1. Si2N2O [Cmc21], N on O's site, charge -1, Cs symmetry, atom: the defect's N, with 2 Si as neighbours: r2SCAN bond angle θ(Si-N-Si) 139 °